DFT results

Within DFT (PBEsol), the band of the Ga-O stretch of O bonded to Ga, Hf, In and Zn (mixed with the Zn-O stretch of O bonded to Ga, Hf, In and Zn; one mode per cell) at the reacting site after the step O-HfCl3* + H2O → O-HfCl2(OH)* + HCl (earlier: HfCl4 binds at O-H and loses Cl as HCl) on amorphous InGaZnO4 with 6.9 OH/nm² (1.2 nm² cell) (remark: not checked against measurements; one small patch, and a learned potential made the glass; other bonds also changed, which the equation doesn't show; the product may have lower forms) is found to have an out-of-plane IR intensity per cell of 0.7 km/mol.